the body-centered tetragonal carbon(101) surface (6.5-Å-thick slab passivated with hydrogen) was studied in LDA, where its centre-to-centre vertical distance between the film's highest and lowest atoms other than hydrogen equals 5.046 angstrom and its minimum interatomic distance excluding H atoms equals 1.497 angstrom.
Within PBE, a (100) slab of TiAl$_3$ (titanium trialuminide) (thickness ≈ 10 Å, Co substituted for the outermost Al) is found to have a workfunction of 4.07 eV.
Within PBE, GeN$_4$SiSn in Pm, monoclinic is found to have a conduction-band effective mass of 0.29 m₀.
the CuPt-type In$_{0.5}$Ga$_{0.5}$As(11$\bar{2}$0) surface (6.2-Å-thick slab) was studied in PBE+D3(BJ), where its calculated bandgap energy equals 0.41 eV. Measurements on In0.5Ga0.5As (alloy, F-43m) find a band gap of 0.72 eV (polycrystal, 300 K, direct, n = 5e16 to 2.5e18 cm-3, photoconductivity).
Within PBE, the ordered Hf$_{0.5}$Zr$_{0.5}$C(110) surface in P4/mmm, tetragonal (9.4-Å-thick slab) is found to have an electronic density of states near the Fermi level (within about 0.2 eV) of 0.174 states/eV per atom.
rock-salt CaSe in Fm-3m was studied in LDA, where its V/N equals 24.4 A^3/atom.
Within r²SCAN, the AlNiRuTi(110) surface in P4mm, tetragonal (6.4-Å-thick slab) (remark: doubtful: it includes the strain energy of another functional's geometry) is found to have a surface formation energy of 2.08 J/m^2.
Within PET-MAD-S 1.6 (machine-learned potential), LaThZn in Ima2, orthorhombic (remark: doubtful: it relaxed to a cell whose proportions differ from the given one's by over 8%) is found to have a bulk modulus B$_0$ of 47 GPa.
Within AM05, the AsNb$_3$P$_2$(010) surface in Imm2, orthorhombic (15.2-Å-thick slab) (remark: doubtful: it includes the strain energy of another functional's geometry) is found to have a surface formation energy of 2.70 J/m^2.
Within revPBE, a substitutional Sn impurity at the Ge site in a sheet of Br$_6$GeMg (on 1 of 4 sublattice sites) is found to have a calculated largest E$_g$ near the Fermi energy of 3.398 eV and a calculated E$_{gap}$ (HOMO-LUMO) of 1.395 eV.
Within r²SCAN, a substitutional Co impurity at the Os site in OsZr in Pm$\bar{3}$m, cubic (x_Co = 12.5%) is found to have a spin polarisation near the Fermi level of 39.07 %, a net μ$_{spin}$ per cell of 1.249 μB and a largest atomic spin magnetic moment of 1.593 μB.
Within PBEsol, a (11$\bar{2}$0) slab of CaMgSi (calcium magnesium silicide) (thickness ≈ 9 Å, indices referred to the ordered cell, Ag substituted for the outermost Mg) is found to have a workfunction of 3.58 eV.
Mo$_3$N$_4$Ti in P$\bar{6}$m2, hexagonal was studied in r²SCAN, where its formation energy per atom equals -0.84 eV/atom.
Within PBE, a neutral Li interstitial defect in SiO$_2$ (silicon(IV) oxide) in P1, triclinic (supercell of 24 atoms, under silicon-rich conditions) is found to have a formation enthalpy of 1.15 eV.
the CNNbTa(11$\bar{2}$0) surface in P3m1, trigonal (6.0-Å-thick slab) was studied in r²SCAN, where its workfunction equals 4.09 eV.
Within LDA, a neutral Se vacancy defect (site 1 of 2) in rhombohedral indium(II) selenide (28-site supercell) is found to have a calculated largest E$_g$ near the Fermi energy of 0.559 eV and a calculated E$_{gap}$ (HOMO-LUMO) of 0.559 eV. Experiment gives undoped InSe (rhombohedral, R3m) a band gap of 1.32 eV (indirect).